| Compound | Space group | Case | Functional | Result | lab value |
|---|---|---|---|---|---|
| TiVCo2Sb2 | I-42d | - | r2SCAN | crystal density 7.70 g/cc; energy above the convex hull of competing phases 36 meV atom⁻¹; cohesion energy 4.39 eV/atom; DOS(EF) 0.26 per eV per atom | - |
| BaBi2O6 | P-31m | - | r2SCAN | crystal density 6.88 g/cc; cohesion energy 4.12 eV/atom | - |
| Li13Cr3Mn2Si10HF10 | P4/mmm | - | r2SCAN | crystal density 3.54 g/cc; energy above the convex hull of competing phases 43 meV atom⁻¹; cohesion energy 4.17 eV/atom | - |
| Cs2NaPd3IrTe6 | R-3m | - | r²SCAN+rVV10 | crystal density 6.62 g/cc; energy above the convex hull of competing phases 25 meV atom⁻¹; cohesion energy 3.66 eV/atom | - |
| Sn3Ge5Si2O20 | P2 | - | r2SCAN | crystal density 6.27 g/cc; energy above the convex hull of competing phases 77 meV atom⁻¹; cohesion energy 5.17 eV/atom | - |
| c-Zr3N4 | I-43d | - | r²SCAN+rVV10 | crystal density 7.09 g/cc; energy above the convex hull of competing phases 42 meV atom⁻¹; cohesion energy 7.12 eV/atom | density = 7.15 g/cm³ (cubic (c-Zr3N4)) |
| YAl2C2 | P-3m1 | - | r2SCAN | crystal density 4.33 g/cc; energy above the convex hull of competing phases 38 meV atom⁻¹; cohesion energy 5.73 eV/atom; DOS(EF) 0.19 per eV per atom | - |
| Mg2Ti2XeF14 | P-1 | - | r2SCAN | crystal density 3.12 g/cc; energy above the convex hull of competing phases 22 meV atom⁻¹; cohesion energy 4.55 eV/atom | - |
| HfTa2Sb | Cmcm | - | PBEsol | crystal density 14.07 g/cc; energy above the convex hull of competing phases 33 meV atom⁻¹; DOS(EF) 0.58 per eV per atom | - |
| Cs2TlInSb2 | P-1 | nonmagnetic calculation | r²SCAN+rVV10 | crystal density 5.89 g/cc; cohesion energy 2.51 eV/atom | - |
| YGa | Cmcm | - | r2SCAN | crystal density 5.51 g/cc; energy above the convex hull of competing phases -35 meV atom⁻¹; cohesion energy 4.25 eV/atom; DOS(EF) 0.54 per eV per atom | - |
| ClF | I4mm | - | r²SCAN+rVV10 | crystal density 1.96 g/cc; energy above the convex hull of competing phases 174 meV atom⁻¹; cohesion energy 1.46 eV/atom | - |
| LaRu2RhB2 | Pmma | - | r2SCAN | crystal density 9.51 g/cc; energy above the convex hull of competing phases 28 meV atom⁻¹; cohesion energy 6.30 eV/atom; DOS(EF) 0.51 per eV per atom | - |
| rutile NbO2 | P42/mnm | - | r2SCAN | crystal density 5.87 g/cc; energy above the convex hull of competing phases 50 meV atom⁻¹; cohesion energy 6.76 eV/atom; DOS(EF) 0.48 per eV per atom | density = 5.9 g/cm³ (rutile type); NbO2 (tetragonal, I41/a): cohesive energy = 6.9272 eV per atom (0 K) |
| RbPrCdSe3 | Cmcm | - | r²SCAN+rVV10 | crystal density 5.12 g/cc; energy above the convex hull of competing phases 17 meV atom⁻¹ | - |
| SnC2H6F2 | P2_1/c | - | r²SCAN+rVV10 | crystal density 2.73 g/cc; energy above the convex hull of competing phases 80 meV atom⁻¹; cohesion energy 3.90 eV/atom | - |
| InAl2F9 | P321 | - | r2SCAN | crystal density 3.85 g/cc; energy above the convex hull of competing phases 28 meV atom⁻¹; cohesion energy 4.94 eV/atom | - |
| TmInN2 | R-3m | - | r²SCAN+rVV10 | crystal density 9.93 g/cc | - |
| CuAl4 | I4/m | - | r2SCAN | crystal density 3.81 g/cc; energy above the convex hull of competing phases 106 meV atom⁻¹; cohesion energy 3.68 eV/atom; DOS(EF) 0.33 per eV per atom | - |
| scheelite-type CaZnF4 | - | - | r2SCAN | crystal density 3.97 g/cc; energy above the convex hull of competing phases 13 meV atom⁻¹; cohesion energy 4.58 eV/atom | - |
| Ge2SbTe4 | R-3m | - | rev-vdW-DF2 | crystal density 6.26 g/cc; energy above the convex hull of competing phases 19 meV atom⁻¹; DOS(EF) 0.50 per eV per atom | Ge2SbTe4 (NaCl type, metastable, Fm-3m): density = 6.23 g/cm³ (film, X-ray reflectometry) |
| PbBi2Se4 | R-3m | no spin | r²SCAN+rVV10 | crystal density 7.70 g/cc; cohesion energy 3.22 eV/atom | - |
| Cs2Cd5SnSe8 | C2/c | - | r²SCAN+rVV10 | crystal density 5.12 g/cc; energy above the convex hull of competing phases 0 meV atom⁻¹; cohesion energy 2.96 eV/atom | - |
| TlAgZn2As2Se4S2 | I222 | - | r2SCAN | crystal density 5.38 g/cc; energy above the convex hull of competing phases 40 meV atom⁻¹; cohesion energy 2.91 eV/atom | - |
| 4H-zinc(II) sulfide | - | - | r2SCAN | crystal density 4.13 g/cc; energy above the convex hull of competing phases -599 meV atom⁻¹; cohesion energy 3.18 eV/atom | ZnS (phase not stated): density = 4.09 g/cm³ (298 K, CVD); ZnS (zinc blende, F-43m): cohesive energy = 609 kJ/mol |
| CaCu4N2 | P4_2/mnm | - | r2SCAN | crystal density 6.51 g/cc; energy above the convex hull of competing phases 395 meV atom⁻¹; cohesion energy 3.78 eV/atom; DOS(EF) 0.38 per eV per atom | - |
| W2MnCoB2 | Pmn21 | - | r2SCAN | crystal density 13.39 g/cc; energy above the convex hull of competing phases 51 meV atom⁻¹; cohesion energy 6.39 eV/atom; DOS(EF) 0.36 per eV per atom | - |
| Ra2Ba4Er3Pa3O18 | C2/m | - | r2SCAN | crystal density 8.23 g/cc; energy above the convex hull of competing phases -15 meV atom⁻¹ | - |
| Cd3Te2S | Cc | - | r2SCAN | crystal density 5.48 g/cc; energy above the convex hull of competing phases 20 meV atom⁻¹; cohesion energy 2.41 eV/atom | - |
| tantalum monocarbide | P6_3/mmc | - | r²SCAN+rVV10 | crystal density 14.18 g/cc; energy above the convex hull of competing phases 53 meV atom⁻¹; cohesion energy 8.69 eV/atom; DOS(EF) 0.20 per eV per atom | TaC (B1, Fm-3m): cohesive energy = 1635 kJ/mol; TaC (NaCl type, Fm-3m): density = 14.5 g/cm³ (X-ray density) |
| Cr4C3N | Fmm2 | - | r2SCAN | crystal density 6.62 g/cc; energy above the convex hull of competing phases 112 meV atom⁻¹; cohesion energy 5.30 eV/atom; DOS(EF) 0.28 per eV per atom | - |
| Zr2TiS3Cl3 | Pmmn | - | r²SCAN+rVV10 | crystal density 3.69 g/cc; energy above the convex hull of competing phases 30 meV atom⁻¹; cohesion energy 5.26 eV/atom; DOS(EF) 0.39 per eV per atom | - |